Compound; Space group; Functional; Result
Bi4Mn3ScO12; C2; r²SCAN+U; "first-order pressure coefficient of the electronic gap -40.7 meV/GPa; calculated bandgap volume deformation potential αV 3.88 eV; calculated logarithmic volume derivative of the minimum direct bandgap 3.43 eV; log-log slope of magnetic moment versus volume 0.16; modulus of hydrostatic compression 95.1 GPa"
Zn2Ba2As3; #12; r²SCAN+rVV10; "first-order pressure coefficient of the electronic gap -8.9 meV/GPa; calculated bandgap volume deformation potential αV 0.45 eV; calculated logarithmic volume derivative of the minimum direct bandgap 0.10 eV; modulus of hydrostatic compression 50.8 GPa"
monazite-type SrSeO4; -; r²SCAN; "first-order pressure coefficient of the electronic gap 41.0 meV/GPa; calculated bandgap volume deformation potential αV -2.47 eV; calculated logarithmic volume derivative of the minimum direct bandgap -2.88 eV; modulus of hydrostatic compression 60.4 GPa"
Fe2Ti3NbP6O24; #1; r²SCAN+U; "first-order pressure coefficient of the electronic gap 6.0 meV/GPa; calculated bandgap volume deformation potential αV -0.81 eV; calculated logarithmic volume derivative of the minimum direct bandgap -0.76 eV; log-log slope of magnetic moment versus volume 0.08; modulus of hydrostatic compression 135 GPa"